Computed values

a Ga vacancy with added 2 H near the interface of amorphous SiO2 on amorphous InGaZnO4, 2.6 Å into the amorphous InGaZnO4 from interface 1 by TASK (remark: one site in one model; the glass itself may hold the carrier; includes a wider rearrangement of the stack; the same calculation in HSE06 missed its lab check) -> +1/-1 trap level above the valence band edge of amorphous InGaZnO4 0.31 eV